DFT results

r2SCAN ΔSCF gives Zn substituting for Cu (ZnCu) in cuprite Cu2O (charge -1, atom: Cu with 2 O at 1.89 Å and 1 Zn at 2.48 Å, 2.5 Å from the defect) (remark: such values missed their lab check, which had only other elements) a Cu 2p initial-state CLS vs. defect-free bulk of -0.57 eV.